First-principles data

formula & symmetry & method & remark & result \\
\hline
CrCo7 intermetallic & P-6m2, #187 & r²SCAN & - & C11 339 GPa; C12 166 GPa; C13 100 GPa; C33 379 GPa; C44 101 GPa \\
K3Ge(OH)S3·H2O & P-1, #2 & r²SCAN & - & C24 -3.4 GPa; C25 1.3 GPa; C26 1.4 GPa; C34 2.8 GPa; C35 -0.1 GPa; C36 -0.1 GPa \\
Ca2IrZn3 intermetallic & R-3m, #166 & r²SCAN & - & C11 123 GPa; C12 56.8 GPa; C13 60.7 GPa; C33 158 GPa; C44 43.7 GPa; C14 13.3 GPa \\
SrTiVO5 & C2/c & r2SCAN+U & elastically unstable & C44 12.2 GPa; C55 73.9 GPa; C66 39.5 GPa; C15 44.0 GPa; C25 2.4 GPa; C35 -14.7 GPa \\
In4Ga intermetallic & P-1, #2 & r²SCAN & - & C45 1.0 GPa; C46 -0.3 GPa; C56 0.5 GPa \\
ReH7C2O5 & P-1, #2 & r2SCAN+rVV10 & - & C11 46.4 GPa; C12 12.8 GPa; C13 9.7 GPa; C22 34.2 GPa; C23 11.9 GPa; C33 30.2 GPa \\
C14H12CuN8S2 & C2/c, #15 & r2SCAN+rVV10 & - & C46 0.3 GPa \\
ZnGaAl14 intermetallic & Amm2, #38 & r²SCAN & - & C44 37.5 GPa; C55 29.7 GPa; C66 31.1 GPa \\
Sr3TeSe2 & P-3m1, #164 & r2SCAN+rVV10 & - & C11 77.7 GPa; C12 21.4 GPa; C13 29.5 GPa; C33 69.9 GPa; C44 36.6 GPa; C14 11.0 GPa \\
HfTi3Ru4 & Pmmm & r²SCAN & - & C11 433 GPa; C12 116 GPa; C13 117 GPa; C22 367 GPa; C23 183 GPa; C33 366 GPa \\
Sc4Co3Ni intermetallic & P4/mmm, #123 & r²SCAN & - & C11 189 GPa; C12 63.2 GPa; C13 55.3 GPa; C33 195 GPa; C44 62.3 GPa; C66 70.1 GPa \\
barium bismuth antimonide BaBiSb & P21/m, #11 & r2SCAN+rVV10 & - & C46 3.2 GPa \\
Fe2Rh2Pt5 & Fmmm & r²SCAN & - & C44 120 GPa; C55 136 GPa; C66 123 GPa \\
NH4SmHP3O10 & P-1, #2 & r2SCAN+rVV10 & - & C11 124 GPa; C12 30.7 GPa; C13 34.0 GPa; C22 64.5 GPa; C23 30.8 GPa; C33 87.6 GPa \\
Ag2Ga2Te3S & C2, #5 & r2SCAN+rVV10 & - & C44 21.3 GPa; C55 14.8 GPa; C66 27.8 GPa; C15 -9.2 GPa; C25 1.5 GPa; C35 2.3 GPa \\
magnesium nickel cobalt oxide MgNiCo5O12 & P1, #1 & r2SCAN+U+rVV10 & - & C11 363 GPa; C12 105 GPa; C13 29.8 GPa; C22 364 GPa; C23 29.6 GPa; C33 84.6 GPa \\